| Formula | Symmetry | System | Method | Calculated band gap Eg [eV] | measured |
|---|---|---|---|---|---|
| ZnAlGaSe2S2 | P222, no. 16 | - | DFT-PBEsol | 1.69 | - |
| TiSnSb | Fddd, no. 70 | (010) slab, 12.1 Å slab | r2SCAN+D3(BJ)-ATM | 0.00 | - |
| CaCl2 | P42/mnm | - | DFT-HSE06 | 6.85 | CaCl2 (Pnnm): band gap = 10.5 eV (single crystal, XPS and quantum yield) |
| FePt2Ni | I-4m2, no. 119 | (100) slab, 3.7 Å slab | AM05 | 0.00 | - |
| Zr2NbIn | P4/mmm, no. 123 | (110) slab, 9.9 Å slab | DFT-HSE06 | 0.00 | - |
| Y2Zn6Ge3 | P-62m, no. 189 | (10-10) slab, 12.9 Å slab | DFT-PBEsol | 0.00 | - |
| NaMg2AlS4 | I-42m, no. 121 | (100) slab, 12.0 Å slab | DFT-r2SCAN | 2.74 | - |
| ordered In0.2Ga0.8Sb | I-4, no. 82 | (100) slab, 19.6 Å slab | HISS+SOC | 1.05 | - |
| Lu2PbCl2 | R-3m, no. 166 | sheet, 2-layer-thick film | HSE06+D3(BJ) | 0.19 | - |
| hexagonal lanthanum(III) oxide | P-3m1, no. 164 | - | DFT-HSE06 | 5.28 | band gap = 6.0 eV (approximate) |
| LiBa2CuP2 | P-6m2, no. 187 | (11-20) slab, 4.3 Å slab | r2SCAN+D3(BJ) | 0.70 | - |
| TiW2NbO8 | Cmmm, no. 65 | (010) slab, 10.3 Å slab | DFT-r2SCAN | 0.00 | - |